Calculated properties

(101)-oriented PdCo$_{2}$Ge$_{2}$ surface in P4/mbm, #127, 8.8 Å thick film; PBEsol; net spin moment 0.09 Bohr magnetons per atom
CrSnO2 in P63/mmc, neutral Sn-on-Cr antisite, 32-atom cell; r²SCAN; mean density of states in a window of roughly ±0.4 eV centred on E$_{F}$ 0.116 states/eV per atom; spin polarization near E$_{F}$ 3.98 %; total magnetization of the cell 20.86 Bohr magnetons; largest atomic spin magnetic moment 2.621 Bohr magnetons
chalcopyrite CdGeP$_{2}$, Co$_{Ge}$ center, 1 in every 8 substituted; PBEsol (remark: doubtful: the moment doesn't fit the electron count, so bands are partly filled on this k-mesh); total magnetization of the cell 0.840 Bohr magnetons; largest atomic spin magnetic moment 0.423 Bohr magnetons
(101)-oriented ScPd$_{5}$Zn$_{4}$ surface in P4/mmm, #123, 9.3 Å thick film; r²SCAN+SOC (remark: doubtful: it includes the strain energy of another functional's geometry); surface energy γ 1.58 J/m²
Cd$_{7}$S$_{4}$Se$_{3}$ in R3, #146, P$_{S}$ center (site 1 of 2), 1 in every 8 substituted; TM (remark: doubtful); total magnetization of the cell 0.992 Bohr magnetons; largest atomic spin magnetic moment 0.126 Bohr magnetons
(110)-oriented ordered Sr$_{0.5}$Ca$_{1.5}$Ge surface in Pmc2$_{1}$, #26, 8.5 Å thick film; r²SCAN; EA 2.17 eV
WTiO4, (110) film, about 7 Å thick ({100} on the underlying tetragonal axes), with Se for the outermost O; HSE06; computed minimum direct band gap 0.701 eV
Ta2RuNiSi2 in R3m; MACE-MPA-0 (machine-learned potential); heat of formation -0.32 eV/atom
(100)-oriented BaPtIn$_{3}$ surface in P4/nmm, #129, 4.8 Å thick film; r²SCAN; mean nearest-neighbor separation 2.894 Å; z$_{max}$ − z$_{min}$ of the slab's atomic positions 3.443 Å; minimum interatomic distance 2.689 Å
VMo$_{2}$TaS$_{8}$ in P$\bar{6}$m2, #187, v$_{S}^{×}$ center (site 4 of 4), 36-atom cell, chemical potentials of the pure elements; r²SCAN+D3(BJ) (remark: doubtful: it includes the strain energy of another functional's geometry); E$_{f}$ 1.52 eV
(001)-oriented Fe$_{2}$Pd$_{8}$Sb surface in C2/m, #12, 11.8 Å thick film; r²SCAN; net spin moment 0.77 Bohr magnetons per atom
ScHfN2 in R-3m, (11-20) surface, 7.9 Å film; r²SCAN+SOC; computed band gap 0.00 eV
La$_{2}$Pt$_{4}$Al$_{3}$Sn in P$\bar{4}$m2, #115; r²SCAN; mean density of states in a window of roughly ±0.4 eV centred on E$_{F}$ 0.533 states/eV per atom
(100)-oriented YCoRuGe$_{2}$ surface in I$\bar{4}$m2, #119, 10.1 Å thick film; PBEsol; surface energy γ 2.08 J/m²
ScCuGe in P31m, #157; PBEsol; mean density of states in a window of roughly ±0.4 eV centred on E$_{F}$ 0.228 states/eV per atom
(11$\bar{2}$0)-oriented SnGe$_{8}$C surface in R3m, #160, 7.9 Å thick film; r²SCAN (remark: doubtful: the gap is so narrow that the bands may be crossed or inverted); computed minimum direct band gap 0.043 eV
SrLaTeSe in R3m, #160; PBEsol; lowest optical-branch frequency at the BZ center (negative for an imaginary mode) 104.6 cm^-1
Ba2MgP2 in Cmc21, (100) surface, 8.9 Å film; PBEsol; surface energy γ 0.85 J/m²
(110)-oriented InSb surface in P4$_{2}$/mnm, #136, 8.4 Å thick film; LDA; computed band gap 0.00 eV; vs experiment: bulk InSb (ZnS type, F-43m): band gap 0.17 eV (298 K)
LaSn, (001) film, about 13 Å thick; PBEsol; computed band gap 0.00 eV
Ni$_{3}$Au$_{4}$ in I4/mmm, #139, Ni$_{Au}^{×}$ center (12-fold site), 35-atom supercell, Ni-rich conditions; r²SCAN; E$_{f}$ 0.39 eV
Zr$_{6}$PtIn in Pm$\bar{3}$, #200; r²SCAN; a-axis lattice constant 5.533 Å
(110)-oriented NiZnAl$_{4}$ surface in I4$_{1}$/amd, #141, 8.2 Å thick film; r²SCAN; mean nearest-neighbor separation 2.424 Å; z$_{max}$ − z$_{min}$ of the slab's atomic positions 6.461 Å; minimum interatomic distance 2.365 Å
Co$_{2}$ZrSi$_{2}$ in I4/mmm, #139, Pt$_{Co}$ center, 1 in every 10 substituted; r²SCAN; ΔE$_{sub}$ -0.38 eV